Computed values

Q: What does PBE0-D3(BJ) on r2SCAN+rVV10 geometries give for the reaction Hf-O + NH3 → Hf-NH2 + H-O of one molecule with one Hf-O bond in amorphous-phase HfO2 (at one 2.2 Å bond picked as typical, with the attacked Hf bonded to 6 O, and the leaving O to 4 Hf at angles of 99°, 102° and 105° to the bond) (remark: a learned potential made the glass; the attacked bond doesn't fully break)?
A: The theoretical supercell bandgap at the Γ point in the transition state is 5.17 eV and the theoretical supercell band gap at Γ in the product state is 6.08 eV.

Q: What does r2SCAN+rVV10 give for the reaction Ge-S + H2O → Ge-OH + H-S of one molecule with one Ge-S bond in amorphous-phase GeS2 (at one 2.23 Å bond picked as typical, with the attacked Ge bonded to 4 S, and the leaving S to 2 Ge at an angle of 109° to the bond) (remark: a learned potential made the glass)?
A: The theoretical HOMO–LUMO gap at Γ of the initial molecule-free cell is 1.50 eV, the theoretical cell bandgap at the Γ point with the molecule adjacent, prior to reaction is 1.72 eV, the theoretical supercell bandgap at the Γ point in the transition state is 1.61 eV and the theoretical supercell band gap at Γ in the product state is 1.51 eV.

Q: What does PBE0-D3(BJ) on r2SCAN+rVV10 geometries give for the reaction Si-Si + HF → Si-F + H-Si of one molecule with one Si-Si bond in silicon-rich a-SiN:H ([H] = 13 at.%, cell composition Si52N56H16) (at one 2.6 Å bond picked for a low transition state, with the attacked Si bonded to 2 N and 2 Si, and the leaving Si to 1 N and 3 Si at angles of 109°, 112° and 126° to the bond) (remark: the glass is a bond-switching model)?
A: The theoretical HOMO–LUMO gap at Γ of the initial molecule-free cell is 4.08 eV, the theoretical cell bandgap at the Γ point with the molecule adjacent, prior to reaction is 4.07 eV, the theoretical supercell bandgap at the Γ point in the transition state is 4.00 eV and the theoretical supercell band gap at Γ in the product state is 4.23 eV.

Q: What does PBE0-D3(BJ) on r2SCAN+rVV10 geometries give for the reaction Si-O + H2O → Si-OH + H-O of one molecule with one Si-O bond in amorphous Na2Si2O5 (at one 1.57 Å bond picked for a low transition state, with the attacked Si bonded to 4 O, and the leaving O to 1 Si and 3 Na at angles of 92°, 100° and 147° to the bond) (remark: a learned potential made the glass; the attacked bond doesn't fully break)?
A: The theoretical supercell bandgap at the Γ point in the transition state is 5.92 eV and the theoretical supercell band gap at Γ in the product state is 5.93 eV.

Task: estimate the PBE0-D3(BJ) on r2SCAN+rVV10 geometries result for the reaction B-N + HF → B-F + H-N of one molecule with one B-N bond in sp²-bonded amorphous BN (at one 1.51 Å bond picked for a low product, with the attacked B bonded to 3 N, and the leaving N to 3 B at angles of 105° and 135° to the bond) (remark: the glass is a bond-switching model).
Answer: theoretical HOMO–LUMO gap at Γ of the initial molecule-free cell 4.25 eV

Task: estimate the PBE0-D3(BJ) on r2SCAN+rVV10 geometries result for the reaction In-O + HF → In-F + H-O of one molecule with one In-O bond in amorphous In2O3 (at one 2.3 Å bond picked as typical, with the attacked In bonded to 7 O, and the leaving O to 4 In at angles of 99°, 107° and 121° to the bond) (remark: a learned potential made the glass; the molecule falls apart with no barrier).
Answer: theoretical supercell band gap at Γ in the product state 3.01 eV

Q: What does PBE0-D3(BJ) on r2SCAN+rVV10 geometries give for the reaction Si-N + HF → Si-F + H-N of one molecule with one Si-N bond in hydrogenated amorphous silicon nitride (SiN:H) with 20% H (modelled as Si44N62H26) (at one 1.79 Å bond picked for a low transition state, with the attacked Si bonded to 1 H and 3 N, and the leaving N to 1 H and 2 Si at angles of 109° and 136° to the bond) (remark: the glass is a bond-switching model; the molecule falls apart with no barrier)?
A: The theoretical supercell band gap at Γ in the product state is 5.99 eV.

Task: estimate the r2SCAN+rVV10 result for the reaction Si-O + H2O → Si-OH + H-O of one molecule with one Si-O bond in densified amorphous SiO2 network (at one 1.61 Å bond picked as typical, with the attacked Si bonded to 4 O, and the leaving O to 2 Si at an angle of 143° to the bond) (remark: the glass is a bond-switching model).
Answer: theoretical HOMO–LUMO gap at Γ of the initial molecule-free cell 6.13 eV, theoretical cell bandgap at the Γ point with the molecule adjacent, prior to reaction 5.80 eV, theoretical supercell bandgap at the Γ point in the transition state 5.85 eV and theoretical supercell band gap at Γ in the product state 6.07 eV

Task: estimate the r2SCAN+rVV10 result for the reaction Si-O + HCl → Si-Cl + H-O of one molecule with one Si-O bond in methyl-terminated OSG (SiCOH) with Me/Si ≈ 0.33 (Si30C10O55H30 cell) (at one 1.65 Å bond picked for a low transition state, with the attacked Si bonded to 3 O and 1 C, and the leaving O to 2 Si at an angle of 122° to the bond) (remark: the glass is a bond-switching model).
Answer: theoretical HOMO–LUMO gap at Γ of the initial molecule-free cell 6.27 eV, theoretical cell bandgap at the Γ point with the molecule adjacent, prior to reaction 6.25 eV, theoretical supercell bandgap at the Γ point in the transition state 5.67 eV and theoretical supercell band gap at Γ in the product state 6.26 eV

Q: What does PBE0-D3(BJ) on r2SCAN+rVV10 geometries give for the reaction Si-C + H2 → Si-H + H-C of one molecule with one Si-C bond in amorphous hydrogenated silicon carbide (a-SiC:H) containing 42 at.% hydrogen (Si40C44H60 model) (at one 1.89 Å bond picked as typical, with the attacked Si bonded to 4 C, and the leaving C to 2 H and 2 Si at angles of 105°, 107° and 115° to the bond) (remark: the glass is a bond-switching model)?
A: The theoretical HOMO–LUMO gap at Γ of the initial molecule-free cell is 4.32 eV, the theoretical cell bandgap at the Γ point with the molecule adjacent, prior to reaction is 4.32 eV and the theoretical supercell band gap at Γ in the product state is 4.32 eV.

Q: What does PBE0-D3(BJ) on r2SCAN+rVV10 geometries give for the reaction Si-O + NH3 → Si-NH2 + H-O of one molecule with one Si-O bond in amorphous SiO_x (x = 1.75) in a supercell of composition Si40O70 (at one 1.61 Å bond picked as typical, with the attacked Si bonded to 4 O, and the leaving O to 2 Si at an angle of 142° to the bond) (remark: the glass is a bond-switching model)?
A: The theoretical HOMO–LUMO gap at Γ of the initial molecule-free cell is 6.75 eV, the theoretical cell bandgap at the Γ point with the molecule adjacent, prior to reaction is 6.71 eV, the theoretical supercell bandgap at the Γ point in the transition state is 6.68 eV and the theoretical supercell band gap at Γ in the product state is 6.75 eV.

Q: What does PBE0-D3(BJ) on r2SCAN+rVV10 geometries give for the reaction Mg-O + HF → Mg-F + H-O of one molecule with one Mg-O bond in amorphous MgSiO3 (at one 2.03 Å bond picked as typical, with the attacked Mg bonded to 5 O, and the leaving O to 1 Si and 2 Mg at angles of 121° and 124° to the bond) (remark: a learned potential made the glass; the molecule falls apart with no barrier; the attacked bond doesn't fully break)?
A: The theoretical supercell band gap at Γ in the product state is 6.33 eV.

Q: What does PBE0-D3(BJ) on r2SCAN+rVV10 geometries give for the reaction Si-O + H2 → Si-H + H-O of one molecule with one Si-O bond in silicon oxycarbide (amorphous, 9 at% C, 0 at% H, model formula Si42C10O64) (at one 1.67 Å bond picked for a low transition state, with the attacked Si bonded to 4 O, and the leaving O to 2 Si at an angle of 158° to the bond) (remark: the glass is a bond-switching model)?
A: The theoretical HOMO–LUMO gap at Γ of the initial molecule-free cell is 6.71 eV, the theoretical cell bandgap at the Γ point with the molecule adjacent, prior to reaction is 6.72 eV, the theoretical supercell bandgap at the Γ point in the transition state is 6.78 eV and the theoretical supercell band gap at Γ in the product state is 6.83 eV.

Task: estimate the r2SCAN+rVV10 result for the reaction Zn-O + H2O → Zn-OH + H-O of one molecule with one Zn-O bond in amorphous-phase InGaZnO4 (at one 1.98 Å bond picked as typical, with the attacked Zn bonded to 4 O, and the leaving O to 3 Zn and 1 In at angles of 86°, 109° and 114° to the bond) (remark: a learned potential made the glass; the molecule falls apart with no barrier).
Answer: theoretical supercell band gap at Γ in the product state 1.23 eV

Task: estimate the PBE0-D3(BJ) on r2SCAN+rVV10 geometries result for the reaction Ta-O + H2 → Ta-H + H-O of one molecule with one Ta-O bond in amorphous-phase Ta2O5 (at one 1.95 Å bond picked as typical, with the attacked Ta bonded to 6 O, and the leaving O to 2 Ta at an angle of 145° to the bond) (remark: a learned potential made the glass; reducing the cations instead may be far more favourable; the attacked bond doesn't fully break).
Answer: theoretical supercell band gap at Γ in the product state 4.82 eV

Task: estimate the PBE0-D3(BJ) on r2SCAN+rVV10 geometries result for the reaction B-C + HF → B-F + H-C of one molecule with one B-C bond in non-crystalline SiBCN with 8 atom % H (represented by Si28B24N54C8H10) (at one 1.64 Å bond picked for a low product, with the attacked B bonded to 1 N and 2 C, and the leaving C to 2 B and 2 Si at angles of 91°, 117° and 121° to the bond) (remark: the glass is a bond-switching model; this glass's gap and easiest reactions may be those of defects).
Answer: theoretical HOMO–LUMO gap at Γ of the initial molecule-free cell 3.82 eV

Q: What does PBE0-D3(BJ) on r2SCAN+rVV10 geometries give for the reaction Mg-O + H2O → Mg-OH + H-O of one molecule with one Mg-O bond in amorphous-phase MgAl2O4 (at one 2.08 Å bond picked as typical, with the attacked Mg bonded to 5 O, and the leaving O to 1 Al and 3 Mg at angles of 89°, 109° and 128° to the bond) (remark: a learned potential made the glass)?
A: The theoretical HOMO–LUMO gap at Γ of the initial molecule-free cell is 5.84 eV, the theoretical cell bandgap at the Γ point with the molecule adjacent, prior to reaction is 5.89 eV, the theoretical supercell bandgap at the Γ point in the transition state is 6.09 eV and the theoretical supercell band gap at Γ in the product state is 6.03 eV.

Task: estimate the PBE0-D3(BJ) on r2SCAN+rVV10 geometries result for the reaction Si-N + H2S → Si-SH + H-N of one molecule with one Si-N bond in amorphous-phase Si3N4 (at one 1.65 Å bond picked as typical, with the attacked Si bonded to 4 N, and the leaving N to 2 Si at an angle of 129° to the bond) (remark: a learned potential made the glass; the attacked bond doesn't fully break).
Answer: theoretical supercell band gap at Γ in the product state 4.94 eV

Q: What does PBE0-D3(BJ) on r2SCAN+rVV10 geometries give for the reaction Hf-N + H2O → Hf-OH + H-N of one molecule with one Hf-N bond in amorphous-phase Hf2Si2O5N2 (at one 2.12 Å bond picked as typical, with the attacked Hf bonded to 3 O and 2 N, and the leaving N to 1 Si and 2 Hf at angles of 99° and 135° to the bond) (remark: a learned potential made the glass)?
A: The theoretical HOMO–LUMO gap at Γ of the initial molecule-free cell is 4.96 eV and the theoretical cell bandgap at the Γ point with the molecule adjacent, prior to reaction is 4.98 eV.

Q: What does r2SCAN+rVV10 give for the reaction Si-N + NH3 → Si-NH2 + H-N of one molecule with one Si-N bond in amorphous-phase Si4O5N2 (at one 1.76 Å bond picked as typical, with the attacked Si bonded to 3 O and 1 N, and the leaving N to 3 Si at angles of 111° and 119° to the bond) (remark: a learned potential made the glass)?
A: The theoretical HOMO–LUMO gap at Γ of the initial molecule-free cell is 3.99 eV, the theoretical cell bandgap at the Γ point with the molecule adjacent, prior to reaction is 4.04 eV and the theoretical supercell band gap at Γ in the product state is 3.91 eV.

Task: estimate the PBE0-D3(BJ) on r2SCAN+rVV10 geometries result for the reaction Si-O + HCl → Si-Cl + H-O of one molecule with one Si-O bond in FSG (SiOF) with 7 at.% F (modeled as Si36F8O68) (at one 1.63 Å bond picked for a low transition state, with the attacked Si bonded to 4 O, and the leaving O to 2 Si at an angle of 132° to the bond) (remark: the glass is a bond-switching model; the highest of 2 saddles).
Answer: theoretical supercell bandgap at the Γ point in the transition state 7.73 eV

Task: estimate the PBE0-D3(BJ) on r2SCAN+rVV10 geometries result for the reaction Si-O + NH3 → Si-NH2 + H-O of one molecule with one Si-O bond in amorphous phosphosilicate with a 1:8 phosphorus-to-silicon atom ratio (represented by Si32P4O74) (at one 1.63 Å bond picked for a low transition state and for a low product, with the attacked Si bonded to 4 O, and the leaving O to 1 P and 1 Si at an angle of 155° to the bond) (remark: the glass is a bond-switching model).
Answer: theoretical HOMO–LUMO gap at Γ of the initial molecule-free cell 7.85 eV, theoretical cell bandgap at the Γ point with the molecule adjacent, prior to reaction 7.75 eV and theoretical supercell band gap at Γ in the product state 6.25 eV

Q: What does PBE0-D3(BJ) on r2SCAN+rVV10 geometries give for the reaction Si-C + H2O → Si-OH + H-C of one molecule with one Si-C bond in amorphous hydrogenated silicon carbonitride (a-SiCN:H) containing 21 at.% hydrogen (Si46N32C26H28 model) (at one 1.92 Å bond picked as typical, with the attacked Si bonded to 1 H, 1 N and 2 C, and the leaving C to 4 Si at angles of 97°, 111° and 119° to the bond) (remark: the glass is a bond-switching model; this glass's gap and easiest reactions may be those of defects)?
A: The theoretical HOMO–LUMO gap at Γ of the initial molecule-free cell is 4.64 eV, the theoretical cell bandgap at the Γ point with the molecule adjacent, prior to reaction is 4.63 eV, the theoretical supercell bandgap at the Γ point in the transition state is 4.64 eV and the theoretical supercell band gap at Γ in the product state is 4.62 eV.

Task: estimate the PBE0-D3(BJ) on r2SCAN+rVV10 geometries result for the reaction P-O + HF → P-F + H-O of one molecule with one P-O bond in borophosphosilicate glass (BPSG) with 3 B and 2 P atoms per 14 Si atoms (Si28B6P4O75 cell) (at one 1.57 Å bond picked for a low transition state and for a low product, with the attacked P bonded to 4 O, and the leaving O to 1 P and 1 Si at an angle of 151° to the bond) (remark: the glass is a bond-switching model).
Answer: theoretical HOMO–LUMO gap at Γ of the initial molecule-free cell 7.81 eV, theoretical cell bandgap at the Γ point with the molecule adjacent, prior to reaction 7.76 eV and theoretical supercell band gap at Γ in the product state 7.82 eV

Task: estimate the PBE0-D3(BJ) on r2SCAN+rVV10 geometries result for the reaction Si-C + HF → Si-F + H-C of one molecule with one Si-C bond in amorphous hydrogenated silicon carbonitride (a-SiCN:H) containing 39 at.% hydrogen (Si36N22C28H54 model) (at one 1.92 Å bond picked for a low transition state, with the attacked Si bonded to 2 N and 2 C, and the leaving C to 1 H and 3 Si at angles of 93°, 102° and 146° to the bond) (remark: the glass is a bond-switching model).
Answer: theoretical HOMO–LUMO gap at Γ of the initial molecule-free cell 5.49 eV, theoretical cell bandgap at the Γ point with the molecule adjacent, prior to reaction 5.60 eV, theoretical supercell bandgap at the Γ point in the transition state 5.57 eV and theoretical supercell band gap at Γ in the product state 5.57 eV

Task: estimate the PBE0-D3(BJ) on r2SCAN+rVV10 geometries result for the reaction Si-O + H2O → Si-OH + H-O of one molecule with one Si-O bond in amorphous Zn2SiO4 (at one 1.62 Å bond picked for a low transition state, with the attacked Si bonded to 4 O, and the leaving O to 1 Si and 2 Zn at angles of 95° and 142° to the bond) (remark: a learned potential made the glass; the attacked bond doesn't fully break).
Answer: theoretical supercell bandgap at the Γ point in the transition state 4.96 eV and theoretical supercell band gap at Γ in the product state 4.98 eV

Q: What does PBE0-D3(BJ) on r2SCAN+rVV10 geometries give for the reaction Y-O + H2O → Y-OH + H-O of one molecule with one Y-O bond in amorphous-phase Y2Si2O7 (at one 2.37 Å bond picked as typical, with the attacked Y bonded to 7 O, and the leaving O to 1 Si and 2 Y at angles of 87° and 129° to the bond) (remark: a learned potential made the glass; the attacked bond doesn't fully break)?
A: The theoretical supercell bandgap at the Γ point in the transition state is 6.91 eV and the theoretical supercell band gap at Γ in the product state is 6.87 eV.

Task: estimate the PBE0-D3(BJ) on r2SCAN+rVV10 geometries result for the reaction Si-C + H2 → Si-H + H-C of one molecule with one Si-C bond in OSG (SiCOH) with a Si-CH2-Si to Si-O-Si ratio of 1:3 (Si32C16O48H32 cell) (at one 1.86 Å bond picked for a low transition state, with the attacked Si bonded to 1 O and 3 C, and the leaving C to 2 H and 2 Si at angles of 99°, 107° and 132° to the bond) (remark: the glass is a bond-switching model).
Answer: theoretical HOMO–LUMO gap at Γ of the initial molecule-free cell 7.17 eV, theoretical cell bandgap at the Γ point with the molecule adjacent, prior to reaction 7.22 eV, theoretical supercell bandgap at the Γ point in the transition state 6.12 eV and theoretical supercell band gap at Γ in the product state 7.24 eV

Task: estimate the PBE0-D3(BJ) on r2SCAN+rVV10 geometries result for the reaction Si-O + HBr → Si-Br + H-O of one molecule with one Si-O bond in methylated silica glass (SiCOH) with equal numbers of methyl groups and Si atoms (simulation cell Si22C22O33H66) (at one 1.65 Å bond picked for a low product, with the attacked Si bonded to 3 O and 1 C, and the leaving O to 2 Si at an angle of 128° to the bond) (remark: the glass is a bond-switching model).
Answer: theoretical HOMO–LUMO gap at Γ of the initial molecule-free cell 7.60 eV, theoretical cell bandgap at the Γ point with the molecule adjacent, prior to reaction 7.66 eV, theoretical supercell bandgap at the Γ point in the transition state 6.68 eV and theoretical supercell band gap at Γ in the product state 7.69 eV

Q: What does PBE0-D3(BJ) on r2SCAN+rVV10 geometries give for the reaction Hf-O + H2 → Hf-H + H-O of one molecule with one Hf-O bond in amorphous-phase HfSiO4 (at one 1.94 Å bond picked for a low transition state and for a low product, with the attacked Hf bonded to 7 O, and the leaving O to 2 Hf at an angle of 122° to the bond) (remark: a learned potential made the glass)?
A: The theoretical HOMO–LUMO gap at Γ of the initial molecule-free cell is 6.72 eV and the theoretical cell bandgap at the Γ point with the molecule adjacent, prior to reaction is 6.89 eV.

Task: estimate the PBE0-D3(BJ) on r2SCAN+rVV10 geometries result for the reaction Si-N + HCl → Si-Cl + H-N of one molecule with one Si-N bond in non-crystalline SiOCN with 11 atom % H (represented by Si40O40N18C10H14) (at one 1.69 Å bond picked for a low transition state, with the attacked Si bonded to 2 O and 2 N, and the leaving N to 1 H and 2 Si at angles of 117° and 135° to the bond) (remark: the glass is a bond-switching model; the attacked bond doesn't fully break).
Answer: theoretical supercell band gap at Γ in the product state 6.26 eV

Q: What does PBE0-D3(BJ) on r2SCAN+rVV10 geometries give for the reaction Al-O + HCl → Al-Cl + H-O of one molecule with one Al-O bond in amorphous-phase Al2O3 (at one 1.76 Å bond picked for a low product, with the attacked Al bonded to 4 O, and the leaving O to 3 Al at angles of 97° and 128° to the bond) (remark: a learned potential made the glass)?
A: The theoretical HOMO–LUMO gap at Γ of the initial molecule-free cell is 6.23 eV.